Calculated properties

Calculations on orthorhombic BaTiO3 (barium titanium oxide) in C2221 with r²SCAN yield a largest electronic linear electro-optic coefficient r^el of 0.21 pm/V. With r²SCAN, we obtain for trigonal SrZnSnF6 (strontium zinc tin fluoride) in P312 a largest electronic linear electro-optic coefficient r^el of 0.32 pm/V.